Computed values

| compound | symmetry | case | functional | calculated minimum direct energy gap [eV] | measured |
|---|---|---|---|---|---|
| rutile SnO2 | P42/mnm | +0.5% uniaxial strain along [001] | HSE06@PBE | 2.688 | unstrained SnO2 (P42/mnm): band gap = 3.5 eV (approximate) |
| rock-salt barium sulphide | - | under biaxial strain of -0.75% in the (111) plane | GW (G₀W₀@PBE) | 3.556 | unstrained BaS (NaCl structure, Fm-3m): smallest direct gap = 3.94 eV (2 K, at X) |
| zinc-blende ZnSe | F-43m | - | DFT (PBE) | 1.097 | band gap = 2.6 eV (300 K) |
| zinc-blende GaP | F-43m | at 1.5 GPa | DFT (PBEsol) | 1.959 | GaP (F-43m) at ambient pressure: smallest direct gap = 2.8 eV |